Computed values

We ran DD-RSH-CAM on F1 Se1 Zn1 (C2) (ε_biax = +0.8% in the (001) plane) and found that its computed band-gap energy is 3.97 eV. When AuSn2Sb (R-3m) (+3% biaxial strain in the (0001) plane, other dimensions held) is calculated with SCAN+rVV10, the computed band-gap energy is 0.00 eV. When Bi1 I2 O2 Y1 (P4mm) ((001) in-plane biaxial strain of +3%, no out-of-plane cell relaxation) is calculated with HSE06+D3(BJ), the computed band-gap energy is 2.53 eV. When Cd1 Pd3 (Pmm2) is calculated with HSEsol+SOC, the computed band-gap energy is 0.00 eV. We ran HSE06 hybrid DFT on elpasolite Rb2KGaF6 (Fm-3m) and found that its computed band-gap energy is 8.27 eV. When AcLu3O6 (Cm) is calculated with HSE06 hybrid DFT, the computed band-gap energy is 4.81 eV. When Ca3 Nb1 O9 Sr1 Ta1 (P3m1) is calculated with AM05, the computed band-gap energy is 3.16 eV. We ran HSE06 hybrid DFT on Au3 Fr1 S2 (C2/m) and found that its computed band-gap energy is 2.60 eV.